| crystal | symmetry | case | method | remark | result |
|---|---|---|---|---|---|
| rutile GeO2 | - | Ga_Ge–Si_Ge pair, net charge -1 e | r²SCAN | such values missed their lab check | initial-state O 1s binding-energy shift from the perfect crystal (mean over 2 atoms 1.2 Å from the defect's centre) -0.95 eV; initial-state O 1s binding-energy shift from the perfect crystal (mean over 2 atoms 2.3 Å from the defect's centre) -0.44 eV; initial-state O 1s binding-energy shift from the perfect crystal (mean over 2 atoms 2.4 Å from the defect's centre) -0.67 eV; initial-state O 1s binding-energy shift from the perfect crystal (mean over 2 atoms 3.0 Å from the defect's centre) -0.36 eV; initial-state O 1s binding-energy shift from the perfect crystal (mean over 2 atoms 3.2 Å from the defect's centre) -0.85 eV; initial-state O 1s binding-energy shift from the perfect crystal (mean over 2 atoms 3.6 Å from the defect's centre) -0.24 eV |
| MFM capacitor of wurtzite-structure Al0.67Sc0.33N (0001) on Mo(110) and under W(110), with the electrodes shorted | - | 8 cation planes thick, ordered alloy with zigzag chains of the rarer cation, bcc Mo and bcc W strained to fit the film, abrupt single-domain model | RPBE on r²SCAN+rVV10 geometries | not checked against measurements; such voltages were far off in lab checks, mostly with the wrong sign | built-in voltage (top electron barrier minus bottom, at zero displacement field) -0.02 V |
| HfO2 | - | O primary knock-on atom (PKA), baddeleyite-type P2_1/c (a < b < c, β = 99°), 4-fold coordinated by Hf, 192 atoms, T = 0 K, PKA direction ~3° from a bond line, directed away from the bonded atom, 43° from the direction toward a bonded neighbour, 129° from c, passing 0.9 Å from the O atom 3.7 Å ahead, one run at E_PKA = 35.7 eV | r²SCAN molecular dynamics | - | potential energy over the perfect crystal's (at 2.71 fs) 2.24 eV; potential energy over the perfect crystal's (at 3.81 fs) 4.21 eV; potential energy over the perfect crystal's (at 5.49 fs) 7.78 eV; potential energy over the perfect crystal's (at 8.5 fs) 11.22 eV; potential energy over the perfect crystal's (at 12.46 fs) 10.70 eV; potential energy over the perfect crystal's (at 18.64 fs) 12.88 eV |
| Si-substituted perovskite BaTiO3 (1 Si on Ti sites per 8 formula units) | - | no applied stress, monoclinic Cm | r²SCAN+rVV10 | not checked against measurements; functionals give different forms of the perovskite cell | largest displacement of Ti from its ideal site 0.32 Å; effective coordination number of Si 3.9; largest displacement of Si from its ideal site 0.54 Å |
| 2H-MoSe2 (P63/mmc) with Os on 4.17% of the Mo sites (6.7×10²⁰ cm⁻³) | - | bulk layered crystal, periodic array of neutral dopants, at the undoped r2SCAN+rVV10 lattice, site symmetry mm2, no spin-orbit coupling | r²SCAN on r²SCAN+rVV10 geometries | not checked against measurements; another form is close in energy, and other methods may prefer it | energy of the conduction valley at 0.25 of the way from K to H relative to the band edge (undoped host) 0.179 eV; change on doping in the energy of the conduction valley at 0.25 of the way from K to H relative to the band edge 0.036 eV; depth of the valence valley at K below the valence band edge (undoped host) 0.323 eV; change on doping in the depth of the valence valley at K below the valence band edge -0.026 eV |
| F⁻-mediated splitting of SiF3-OSiH3 (SiO2 model cluster) at its Si–O bond under aqueous conditions | - | 4 additional explicit water molecules, 1 M etchant, associative mechanism | r²SCAN-D4/SMD//B3LYP-D4 | this method missed its lab check | Gibbs energy of the first intermediate relative to the separated reactants (adduct, 25 °C) -34.1 kJ/mol; Gibbs energy of the second transition state relative to the separated reactants (Si-O forms, 25 °C) -15.5 kJ/mol; Gibbs energy of the second intermediate relative to the separated reactants (adduct, 25 °C) -34.1 kJ/mol; Gibbs energy of the third intermediate relative to the separated reactants (adduct, 25 °C) -8.7 kJ/mol; Gibbs energy of the fourth intermediate relative to the separated reactants (adduct, 25 °C) -16.7 kJ/mol; Gibbs energy of the fifth transition state relative to the separated reactants (Si-O breaks, 25 °C) -10.3 kJ/mol |
| the reaction CH3OH* → CH3* + OH* on Mo(110) precovered with 2.3 acac per nm² | - | 1.75 nm² cell, acac: acetylacetonate | RPBE//rev-vdW-DF2 | the layer has a lower arrangement that the search missed; the barrier may be too low, as DFT didn't follow the whole path | activation barrier from the adsorbed reactant 1.17 eV; energy of the transition state relative to the gas-phase reactant 1.25 eV |
| gaseous Mo(CO)5(py) | - | name: pentacarbonyl(pyridine)molybdenum | ωB97X-D3(BJ) | - | zero-point energy 3.635 eV |
| fluorinated wurtzite ZnO(10-10) with 11.9 F per nm² | - | surface F atom (bonded to Si of the adsorbate; level with the adsorbate-free surface's top heavy atom) beside reacted SiMe3Cl (split into C3H9Si (on F) and Cl (on Zn)), at a coverage of 0.75/nm² | HSE06 ΔSCF on r²SCAN+rVV10 geometries | its lab check passed, but had no case like this; the surface is metastable, as it has a lower form; other products may be lower | core-level F 1s binding energy (from the vacuum level of the adsorbate-free surface, calibrated to one measured line) 692.19 eV |
| α-cristobalite SiO2(101) slab bearing 4.9 single silanols (≡Si-OH) per square nanometer of surface | - | band of the symmetric N-C stretch of CH3 bonded to N (3 modes per cell) at the reacting site after the step Ge-O-H* + Hf(NMe2)4 → Ge-O-Hf(NMe2)3* + HNMe2 (earlier: GeCl4 binds at O-H and loses Cl as HCl, then H2O replaces the grafted group's Cl with OH, releasing HCl (three times)), A_cell = 1.6 nm² | rev-vdW-DF2 | such values missed their lab check in r2SCAN+rVV10; the product may have lower forms | harmonic wavenumber (intensity-weighted mean) 938 cm-1 |
| otherwise H-terminated Si(001)-2×1 | - | band of the rock of GeH3 bonded to Ge (2 modes per cell) at the reacting site after the step Ge2H6(g) → Ge2H5* + H* (at the two atoms of one dimer (bare Si and bare Ge)), A_cell = 2.4 nm² | PBEsol | not checked against measurements; the product may have lower forms; rough, from few k-points | infrared intensity (per cell, summed over both in-plane directions) 31 km/mol |
| (NH2 + H)/AlN(10-10) at full coverage (one NH2 atop each surface Al, one H atop each surface N) | - | band of the bend of NH bonded to three Al (the 3rd highest in wavenumber of 4 such; 2 modes per cell) at the reacting site before the step N-H* + N-Hf(NH2)3* → (N)2Hf(NH2)2* + NH3 (earlier: HfCl4 binds at N-H and loses Cl as HCl, then NH3 replaces the grafted group's Cl with NH2, releasing HCl (three times)), A_cell = 0.9 nm² | r²SCAN+rVV10 | not checked against measurements | infrared intensity (per cell, field normal to the surface) 38 km/mol |
| substrate-free Hf0.5Zr0.5O2 film 6 cation layers thick, cut parallel to the (-111) plane of the monoclinic P21/c crystal | - | Hf and Zr in alternate planes, bare, doped with 1 La for Hf and 1 F for O per 44 Å² cell, dopants in the second cation layer | one-shot HSE06 on r²SCAN+rVV10 orbitals and geometries | the same calculation in r2SCAN+rVV10 missed its lab check | segregation energy from the film's middle (negative if favorable) -0.016 eV per La |
| α-Al2O3 | R-3c | C on O's site next to C on O's site, charge -1, spin 1/2, about C1 symmetry, nucleus: O with 4 Al at 1.87 to 1.93 Å, 2.81 Å from the atom with the most spin | DD-PBE0 on HSE06 geometries | - | isotropic ¹⁷O hyperfine coupling a -11.4 MHz; axial ¹⁷O hyperfine coupling b (A∥ = a + 2b) -2.51 MHz; quadrupole coupling eQVzz/h of ¹⁷O 2.22 MHz; net spin on the atom (in its Voronoi cell) 0.016 electrons |
| ZnInGaO4 | R3m | Be_Ga, ordered model, q = -1, n_def = 1×10²⁰ cm⁻³, without phonon-carrier scattering | PBEsol (partly with r²SCAN force constants) + T-matrix and Boltzmann transport | the same calculation in r2SCAN missed its lab check on dopants that give free carriers; the real, disordered material conducts heat much less well | mean phonon-defect scattering rate from the mass change alone (1.5 THz) 0.39 ns⁻¹ |
| amorphous In-Zn-O with In:Zn = 5:1 | - | In atom (bonded to 5 O at 2.11 to 2.20 Å), defect-free quenched configuration #3 | r²SCAN with semicore states | such values missed their lab check, which had only other elements; a learned potential made the glass | quadrupole coupling C_Q of ¹¹⁵In 152 MHz |
| amorphous In-Ga-Zn oxide (In:Ga:Zn = 3:2:1) | - | 11 O atoms (those within 4 Å of the defect) at an O vacancy (charge +2; the missing O was bonded to 1 In, 2 Ga and 1 Zn; nearest metals In at 2.3 Å, Ga at 2.3 Å, Ga at 2.4 Å, Zn at 2.9 Å and Ga at 3.0 Å) | r²SCAN | not checked against measurements; a learned potential made the glass; without the cell's charged background, about 0.2 eV higher per unit of positive charge | mean initial-state O 1s binding-energy shift (relative to the same atoms without the defect) 0.16 eV |
| O vacancy near the interface of HfO2/SiO2 on Si(001) | - | 2.8 Å into the amorphous HfO2 from interface 3, the second interface of SiO2 with HfO2, at a site bonded to 4 Hf, Fermi level at the VBM of Si, against O2 molecules | r²SCAN | one site in one model; a nearby site is lower; a lower state of another sort isn't counted; not checked against measurements | formation energy (charge +1) 6.37 eV |
| adsorbed HCl splitting into Cl* and H* on the Ni/Si-terminated NiSi (111) facet precovered with 6.9 Cl per nm² | - | lateral cell area: 1.16 nm² | harmonic transition-state theory on RPBE//rev-vdW-DF2 | the reactant is unbound in this method, so this means little | log10 of the forward rate constant in s⁻¹ (200 °C) 3.0; log10 of the forward rate constant in s⁻¹ (300 °C) 4.6; log10 of the forward rate constant in s⁻¹ (400 °C) 5.7 |
| rearranged β-Si3N4(0001) surface, initially clean, in which 3 O take the place of 2 N at 4.0 locations per nm² | - | A = 1.50 nm² per surface cell | r²SCAN+rVV10 | a rebuilt layer, which a real surface needn't reach | lowest unoccupied level of the slab's upper half (relative to vacuum) -2.70 eV |
| reaction SiH4* → SiH3* + H* on Si-terminated tetragonal MoSi2(112) precovered with 3.6 (Cp) per nm² | - | lateral cell area: 1.65 nm² | harmonic transition-state theory on r²SCAN+rVV10//rev-vdW-DF2 | the same calculation in rev-vdW-DF2 missed its lab check on clean surfaces' barriers; the barrier may be too high, as the path starts above the reactants' lowest state; the layer rearranges into a higher form than its reference, and a lower one may exist; the search may have missed a lower arrangement of the layer | log10 of the forward rate constant in s⁻¹ (200 °C) 0.4; log10 of the forward rate constant in s⁻¹ (300 °C) 2.2; log10 of the forward rate constant in s⁻¹ (400 °C) 3.5; log10 of the reaction probability per collision from the gas (300 °C, if the layer doesn't block it) -10.1 |
| Sc2Al | P63/mmc | random substitution of scandium by aluminum, 5.9 defects per 100 lattice sites, i.e. 9% of the Sc sublattice, static lattice, directionally averaged | LDA + Kubo-Greenwood on PBEsol geometries | - | residual resistivity 135 μΩ cm; residual resistivity per defect concentration 23 μΩ cm per % of sites |
| hexagonal GaN | - | Fe_Ga–Be_i pair, +2 charge state, S = 5/2, symmetry close to Cs | r²SCAN on HSE06 geometries | - | net spin on all the Be atoms 0.02 electrons; net spin on all the Fe atoms 4.00 electrons; net spin on all the Ga atoms 0.12 electrons; net spin on all the N atoms 0.86 electrons |
| one H atom on free-standing monolayer h-BN with a six-atom hole (one ring) whose 6 rim atoms each carry one H | - | where it lands | HSE06-D3(BJ) on r²SCAN+rVV10 geometries | - | net spin moment 1 μB; computed gap between the filled and empty levels at Γ (in a periodic sheet of 72 atoms) 1.84 eV |